Calculated properties

DFT (r2SCAN) gives Mg3IrO6 (Ia-3) a crystal density of 5.62 g/cm³, a signed distance to the hull of all other phases (positive above) of 40 meV/atom and a cohesive energy (E_coh) of 4.98 eV per atom.
DFT (r2SCAN) gives Re2Si (Fddd) a crystal density of 16.29 g/cm³, a signed distance to the hull of all other phases (positive above) of 167 meV/atom, a cohesive energy (E_coh) of 6.67 eV per atom and a Fermi-level density of states of 0.73 per eV per atom.
r2SCAN+rVV10 predicts that PdC (P-3) has a crystal density of 8.23 g/cm³, a signed distance to the hull of all other phases (positive above) of 74 meV/atom, a cohesive energy (E_coh) of 6.00 eV per atom and a Fermi-level density of states of 0.68 per eV per atom.
DFT (r2SCAN) predicts that InWO (P-3) has a crystal density of 10.18 g/cm³, a signed distance to the hull of all other phases (positive above) of 82 meV/atom, a cohesive energy (E_coh) of 5.37 eV per atom and a Fermi-level density of states of 0.30 per eV per atom.
r2SCAN+U gives SrCu3O4 (Pm-3n) a crystal density of 6.20 g/cm³ and a signed distance to the hull of all other phases (positive above) of 68 meV/atom.
r2SCAN+rVV10 predicts that CoIn2Te4 (P3m1) has a crystal density of 5.97 g/cm³, a signed distance to the hull of all other phases (positive above) of 122 meV/atom and a cohesive energy (E_coh) of 3.12 eV per atom.
r2SCAN+rVV10 gives IrTaNbO7 (Pna2_1) a crystal density of 8.34 g/cm³, a signed distance to the hull of all other phases (positive above) of 89 meV/atom and a cohesive energy (E_coh) of 6.59 eV per atom.
r2SCAN+rVV10 predicts that TiSbTe4 (P2/c) has a crystal density of 6.19 g/cm³, a signed distance to the hull of all other phases (positive above) of 57 meV/atom, a cohesive energy (E_coh) of 3.37 eV per atom and a Fermi-level density of states of 0.46 per eV per atom.